Computed values

We ran GGA-PBEsol on the point defect Mn(Te) in β-TeO3 (with 25% manganese) and found that its net μ_spin per cell is 1 μB and its largest atomic spin magnetic moment is 1.186 μB.
We ran MS0 on the point defect Pd(Co) in cubic Al1 Co1 Mn2 (#216) (1 out of 8) (remark: doubtful: the run may have ended in a false, metastable or unconverged electronic or spin state) and found that its net μ_spin per cell is 65 μB and its largest atomic spin magnetic moment is 3.635 μB.
When the point defect Vac(Mn)× in monoclinic F5 Li2 Mn1 (#15) (periodic cell with 32 atoms) is calculated with TM, the net μ_spin per cell is 2.996 μB and the largest atomic spin magnetic moment is 2.662 μB.
We ran PBEsol+SOC on Rh substituting for W in CaWO4 (I41/a) (25% Rh) and found that its net μ_spin per cell is 1.002 μB, its largest atomic spin magnetic moment is 0.396 μB and its max. abs. orbital moment on a single atom is 0.045 μB.
We ran vdW-DF on the point defect Cs(Ba) (6-fold site) in monoclinic Ba3 Mo1 O6 (#14) (1 out of 12) and found that its net μ_spin per cell is 1 μB and its largest atomic spin magnetic moment is 0.345 μB.
We ran DFT-LDA on the point defect Br(Se) in tetragonal Cs4 Cu1 K1 O2 Se1 (#123) (1 out of 4) (remark: doubtful: the moment doesn't fit the electron count, so bands are partly filled on this k-mesh) and found that its net μ_spin per cell is 0.709 μB and its largest atomic spin magnetic moment is 0.053 μB.
When the point defect Ca(Na) (site 1 of 2) in rhombohedral Cl6 Na2 Sn1 Sr1 (#146) (1 out of 8) is calculated with r2SCAN meta-GGA, the net μ_spin per cell is 1 μB and the largest atomic spin magnetic moment is 0.121 μB.
When a neutral Mo vacancy in La2GeMoO8 (I-4) (48-atom cell) is calculated with AM05, the net μ_spin per cell is 5.998 μB and the largest atomic spin magnetic moment is 0.827 μB.
When Na substituting for Ta (site 1 of 2) in SrTa4O11 (P6322) (1 in 8) is calculated with r2SCAN meta-GGA, the net μ_spin per cell is 4 μB and the largest atomic spin magnetic moment is 0.537 μB.
When the point defect P(S) (site 2 of 3) in monoclinic Cd5 S3 Te2 (#8) (1 out of 9) is calculated with GGA-PBEsol (remark: doubtful), the net μ_spin per cell is 0.468 μB and the largest atomic spin magnetic moment is 0.083 μB.
We ran r2SCAN meta-GGA on the point defect Cu(Zn) (next to 4 Se) in trigonal Hg4 Se3 Te3 Zn2 (#156) (1 out of 6) (remark: doubtful: the moment doesn't fit the electron count, so bands are partly filled on this k-mesh) and found that its net μ_spin per cell is 0.773 μB and its largest atomic spin magnetic moment is 0.205 μB.
We ran r2SCAN+rVV10 on the point defect Sc(Mo)× in rhombohedral Mg1 Mo1 O6 Sc2 (#146) (periodic cell with 40 atoms) and found that its net μ_spin per cell is 5 μB and its largest atomic spin magnetic moment is 0.969 μB.
We ran rVV10 on a neutral H interstitial in CrI3 (P-31m) (24-atom cell) and found that its net μ_spin per cell is 19 μB and its largest atomic spin magnetic moment is 3.211 μB.
When the point defect Nb(V) in monoclinic Ca1 O2 V1 (#12) (1 out of 8) is calculated with GGA-PBEsol (remark: doubtful: the moment doesn't fit the electron count, so bands are partly filled on this k-mesh), the net μ_spin per cell is 1.458 μB and the largest atomic spin magnetic moment is 2.044 μB.
We ran r2SCAN+D3(BJ) on Zn substituting for In (site 4 of 6) in In3GaSe2S2 (P3m1) (1 in 18) (remark: doubtful: the moment doesn't fit the electron count, so bands are partly filled on this k-mesh) and found that its net μ_spin per cell is 0.556 μB and its largest atomic spin magnetic moment is 0.050 μB.
When the point defect Vac(Se)× (site 1 of 3) in trigonal Hf1 Se6 Sn2 (#164) (periodic cell with 36 atoms) is calculated with DFT-LDA (remark: doubtful), the net μ_spin per cell is 0.494 μB and the largest atomic spin magnetic moment is 0.066 μB.
When the point defect Br(S) (site 1 of 4) in orthorhombic S4 Te1 Zr1 (#31) (1 out of 16) is calculated with r2SCAN+D3(BJ) (remark: doubtful), the net μ_spin per cell is 0.111 μB and the largest atomic spin magnetic moment is 0.028 μB.
When the point defect As(P) in monoclinic Fe1 O4 P1 (#5) (1 out of 4) is calculated with r2SCAN meta-GGA, the net μ_spin per cell is 0.000 μB and the largest atomic spin magnetic moment is 4.080 μB.
When the point defect Nb(Cr) in orthorhombic Co1 Cr1 Mg1 S4 (#74) (1 out of 4) is calculated with PBEsol+U, the net μ_spin per cell is 11 μB and the largest atomic spin magnetic moment is 3.180 μB.
When the point defect Co(Ni) in O1-NiO2 (1 out of 9) is calculated with rVV10, the net μ_spin per cell is 1 μB and the largest atomic spin magnetic moment is 0.653 μB.
When Cl substituting for Te in Mo2Se3Te (P-6m2) (1 in 6) is calculated with DFT-LDA (remark: doubtful), the net μ_spin per cell is 0.004 μB and the largest atomic spin magnetic moment is 0.001 μB.
We ran PBEsol+D3(BJ) on the point defect Cu(Mg) (site 1 of 2) in rhombohedral Cd3 Mg2 S5 (#160) (1 out of 8) and found that its net μ_spin per cell is 0.975 μB and its largest atomic spin magnetic moment is 0.339 μB.
We ran r2SCAN+D4 on a neutral Te vacancy in CsLaTe2 (P63/mmc) (32-atom cell) (remark: doubtful: the moment doesn't fit the electron count, so bands are partly filled on this k-mesh) and found that its net μ_spin per cell is 1.332 μB and its largest atomic spin magnetic moment is 0.109 μB.
We ran optPBE-vdW on Ru substituting for Si in orthorhombic SiSe2 (Ibam) (1 in 12) and found that its net μ_spin per cell is 2 μB and its largest atomic spin magnetic moment is 1.063 μB.